HfO2 [Pca21], Sc on Hf's site next to Si on Hf's site, charge 0, spin 1/2, about C1 symmetry, nucleus: Sc with 7 O at 2.03 to 2.57 Å, part of the defect, 2.57 Å from the atom with the most spin
functional: DD-PBE0 on HSE06 geometries
remark: not checked against measurements; a lower, rearranged state exists; the electron may be partly the host's own
quadrupole coupling eQVzz/h of ⁴⁵Sc: -33.4 MHz